Simulation summary

| formula | space group | case | measured | theory | computed electronic band gap [eV] |
|---|---|---|---|---|---|
| 3R-Ta2CS2 | R-3m | +2% biaxial strain in the (0001) plane | - | HISS | 0.0 |
| SbSeBr | P3m1 | - | SbSeBr (SbSI type, Pnma): band gap 1.84 eV | HSE06+D3 | 1.4 |